Calculated properties

When Ga3PAs2 in P3m1 is calculated with DFT (LDA), the lattice parameter a is 3.917 Å and the c-axis lattice parameter is 19.18 Å.
When P at the S position (P_S) (site 1 of 3) in Pt4S3Se5 in P3m1 (1/9 substitution) is calculated with r2SCAN+D3(BJ), the lattice parameter a is 3.678 Å, the c-axis lattice parameter is 19.96 Å, the average distance from the impurity site to the 3 nearest atoms is 2.388 Å and the ΔV_atom/V_atom is -2.996 %.
We ran DFT-PBEsol on F at the H position (F_H) (14-fold site) in lanthanum hydride La2H5 in I4_1/amd (10% F doping) and found that its lattice parameter a is 5.510 Å, its c-axis lattice parameter is 11.28 Å, its average distance from the impurity site to the 14 nearest atoms is 2.625 Å and its ΔV_atom/V_atom is 0.369 %.
Experiment gives KZnF3 (Pm-3m) a = 4.055 Å (cubic perovskite, X-ray diffraction). We ran DFT-r2SCAN on perovskite KZnF3 in Pm-3m and found that its lattice parameter a is 4.046 Å.